DFT results

| formula | space group | case | theory | remark | result |
|---|---|---|---|---|---|
| ordered Mg0.25Hg0.75Se | #215 | Hg-on-Se antisite | HSE06 | - | ε(+/2+) − Ev 0.75 eV; Ec − ε(+/2+) 0.01 eV; ε(0/+) − Ev 0.77 eV; Ec − ε(0/+) 0.00 eV |
| CaY2O4 (100) surface | #227 | top layer a half-occupied layer of Ca, then 2 O, from the bulk band edges | HSE06 | - | ionization potential (IP) 5.98 eV |
| wurtz-stannite Li2CdSiS4 | - | vacant Cd site, in the growth that favours it most | r2SCAN with HSE06 band edges | further charges may be stable | E_f(q = +4, EF = E_VBM) 1.08 eV; E_f(q = +2, EF = E_VBM) 0.25 eV; E_f(q = 0, EF = E_VBM) 1.98 eV; E_f(q = -1, EF = E_VBM) 3.36 eV; E_f(q = -2, EF = E_VBM) 5.16 eV |
| RbAuO (110) surface | #139 | top layer Rb2AuO2, then 2 Au, from the bulk band edges | r2SCAN | - | ionization potential (IP) 3.35 eV |
| ZnSe (zinc(II) selenide) | - | Fe incorporated on the Zn sublattice | HSE06 | - | emission linewidth at 300 K for electron capture by the +1 charge state 0.28 eV |
| Ga5As3S3 | Pmm2 | Si on Ga's site, site 2g at 0 0.35 0.03, in the growth that favours it most | r2SCAN with HSE06 band edges | - | E_f(q = +1, EF = E_VBM) -0.11 eV; E_f(q = -1, EF = E_VBM) 2.98 eV |
| CsSbF6 (cesium hexafluoroantimonate) | #148 | H at an interstitial site, in the growth that favours it most | r2SCAN with HSE06 band edges | further charges may be stable | defect formation enthalpy with the Fermi energy at midgap 0.37 eV |
| CaLaFeVO6 | #7 | neutral vacant La site, La-rich | r2SCAN+U | - | change in net magnetic moment 1 Bohr magnetons |
| Si (silicon) | - | complex formed by an As substitutional and an Al substitutional | HSE06 | - | binding energy (> 0 is attractive) for Fermi level at the valence band maximum 0.82 eV; binding energy (> 0 is attractive) for Fermi level in the middle of the gap 0.82 eV; binding energy (> 0 is attractive) for Fermi level at the conduction band minimum 0.82 eV; binding energy (> 0 is attractive) for neutral pair from neutral constituents 1.97 eV |
| CdZnGe2P4 | #82 | Sb incorporated on the Ge sublattice, site 2d at 0 0.5 0.75 | r2SCAN with HSE06 band edges | - | free-to-bound emission linewidth at 300 K (hole capture in charge state 0) 0.29 eV |
| BeSiP2 (001) surface | #122 | top layer a half-occupied layer of P, then BeSi, from the bulk band edges | r2SCAN | - | ionization potential (IP) 6.04 eV |
| hcp Ho | P63/mmc | (0001) surface, ending in Ho over Ho | r2SCAN | - | γ_surf 1.05 J m-2 |